First-principles data

- bond-breaking step HCHO* → CH$_{2}$* + O* on oxygen-precovered molybdenum (110), 10.7 O nm⁻², 1.12 nm² cell: optB88-vdW//rev-vdW-DF2 (remark: the same calculation in rev-vdW-DF2 missed its lab check on clean surfaces' barriers; the layer has a lower arrangement that the search missed; any barrier to entering the layer is left out) transition-state level on the energy profile, with the gas-phase reactant as zero -1.08 eV
- amorphous Ga-Zn-O with Ga:Zn = 1:5, Zn atom (with a share of the trapped electrons; neighbours O at 2.00, 2.00 and 2.09 Å; nearest metal Zn at 2.43 Å; 2.25 Å from the defect) at interstitial H (charge -1; as a hydroxyl; nearest metals Zn at 2.2 Å, Zn at 2.4 Å, Zn at 2.4 Å, Zn at 2.4 Å and Zn at 2.8 Å): r2SCAN (remark: such values missed their lab check; a learned potential made the glass; it may ionize in a larger cell; metals trap two of the electrons, and in HSE06 such forms are almost never as stable as charge +1; includes a lasting rearrangement of the glass) C_Q(⁶⁷Zn) 15.8 MHz, η (EFG) 0.38
- amorphous In-Zn oxide (In:Zn = 1:2), Zn atom (bonded to 5 O; 2.30 Å from the defect) at an O vacancy (charge +2; the missing O was bonded to 2 In and 2 Zn; nearest metals Zn at 2.3 Å, Zn at 2.3 Å, In at 2.7 Å, In at 3.0 Å and Zn at 3.0 Å): LAK on r2SCAN geometries (remark: such values missed their lab check; a learned potential made the glass) C_Q(⁶⁷Zn) 21.3 MHz
- gaseous W(CH3)5Br: ωB97X-D3(BJ) permanent dipole moment 1.93 D
- diffusion of the interstitial H along the (103)[010] symmetric tilt grain boundary in C11b MoSi2: RPBE (remark: not checked against measurements) migration energy along [010] 0.29 eV, migration energy along [$\bar{3}$01] 0.71 eV, migration barrier along the easiest direction, referenced to bulk -0.07 eV, migration barrier in the easiest direction minus the bulk's, plus the segregation energy -0.03 eV
- GeO$_{2}$ in the amorphous state, reaction Ge-O + NH3 → Ge-NH2 + H-O of one molecule with one Ge-O bond, at one 1.76 Å bond picked as typical, with the attacked Ge bonded to O at 1.74, O at 1.75, O at 1.76 and O at 1.77 Å, and the leaving O to 2 Ge at an angle of 126° to the bond: PBE0-D3(BJ) on r2SCAN+rVV10 geometries (remark: a learned potential made the glass) theoretical HOMO–LUMO gap at Γ of the initial molecule-free cell 6.01 eV, theoretical zone-centre energy gap of the cell before the neighbouring molecule reacts 5.62 eV
- 3C-carborundum (F$\bar{4}$3m), Au at the Si position, net spin 1 μB at charge +2 and 2 μB at charge +1: HISS (remark: such values missed their lab check) emission FWHM at 0 K for electron capture in charge state +2 0.32 eV
- N dangling bond (backed by two Si) with added CH3 near the interface of nitrided SiO2 on Si(001), 2.0 Å into the amorphous SiO2 from interface 2: HISS (remark: one site in one model; the site was built around H, so may be tight; a lower structure may be missing; not checked against measurements) E$_{bind}$ (>0 = bound) relative to free CH$_{3}$•, charge 0 before and after 2.72 eV, energy released on binding a free CH$_{3}$ radical, E$_{F}$ at the VBM of Si 2.72 eV, binding energy relative to an isolated CH$_{3}$ radical (positive if bound), E$_{F}$ at the middle of the Si gap 2.07 eV, CH$_{3}$ binding energy vs. the free radical, positive when bound, E$_{F}$ at the Si CBM 1.36 eV
- the gas-phase ion-pair formation e⁻ + SnMe(NMe2)3 → SnMe(NMe2)2⁻ + NMe2⁺ (rearranged) + e⁻: ωB97M-V//ωB97X-D3(BJ) (remark: not checked against measurements) thermochemical threshold E$_{th}$(0 K) 6.30 eV
- β-Si$_{3}$N$_{4}$(0001) surface with 6.0 NH$_{2}$ and 6.0 NH groups per nm², surface N atom (bonded to 2 H and Si, and to Ni of the adsorbate; 0.1 Å below the adsorbate-free surface's top heavy atom; one of 2 alike) beside the adsorbed product of the step N-H* + NiCp2 → N-Ni(C5H5)* + CpH, coverage 0.67 per nm²: PBEsol ΔSCF on r2SCAN+rVV10 geometries (remark: its lab check passed, but had no case like this; the product may have lower forms) binding energy E$_{b}$ of the nitrogen 1s level with respect to the vacuum level of the surface without adsorbates (calibrated to one measured line) 402.64 eV, binding energy offset of the nitrogen 1s photoemission peak from the substrate's own peak 2.09 eV
- the reaction SiH3Cl* → SiH3* + Cl* on Si-terminated CoSi2(111) precovered with 9.9 Cl per nm², 1.12 nm² cell: RPBE//rev-vdW-DF2 (remark: the layer has a lower arrangement that the search missed; the saddle has no imaginary mode on a rigid slab; the layer rearranges into a higher form than its reference, and a lower one may exist; may include a further rebuilding of the surface; DFT didn't follow the whole path) transition-state level on the energy profile, with the gas-phase reactant as zero 5.32 eV
- hydrogenated a-SiCN containing 21 atom % H (Si$_{46}$N$_{32}$C$_{26}$H$_{28}$ supercell), reaction Si-N + H2 → Si-H + H-N of one molecule with one Si-N bond, mean over 3 typical bonds: rev-vdW-DF2 on r2SCAN+rVV10 geometries (remark: the same calculation in r2SCAN+rVV10 missed its lab check on reaction energies; the glass is a bond-switching model; this glass's gap and easiest reactions may be those of defects; many such bonds gave no path; at some sites the attacked bond doesn't fully break) product-state energy with the free molecule plus empty glass as the zero of energy (negative = more stable) 1.47 eV